Compound  Symmetry  Functional  Result
CsKSnF₄  I4mm  r2SCAN+rVV10  hole mass (in the ab plane) 1.5 m_e
NiV₂O₆  C2/c  r2SCAN+U  hole mass (at 20° from the normal to the bc plane) 5.5 m_e; hole mass (along b) 5.9 m_e; hole mass (at 20° from c) 8.8 m_e
Cd₃GeSe₂F₆  C2/m  r2SCAN  hole mass (at 4° from c) 1.2 m_e; hole mass (along b) 5.3 m_e; hole mass (at 4° from the normal to the bc plane) 14 m_e
CdScPuO₆  P3̄1c  r2SCAN  hole mass (in the ab plane) 2.5 m_e; hole mass (along c) 3.1 m_e
C₄H₆ON₂S₂  P1̄  r2SCAN+rVV10  hole mass (at 16° from b) 1.8 m_e; hole mass (at 18° from the normal to the bc plane) 4.3 m_e; hole mass (at 4° from the normal to the ab plane) 15 m_e
C10H8ClMnN3O2  P-1  r2SCAN+rVV10  hole mass (at 11° from b) 28 m_e
K₃Li₂CuF₈  P3̄m1  r2SCAN  hole mass (in the ab plane) 14 m_e
SrCaTi₂O₆  Cmcm  r2SCAN  hole mass (along c) 1.3 m_e; hole mass (along b) 1.4 m_e; hole mass (along a) 22 m_e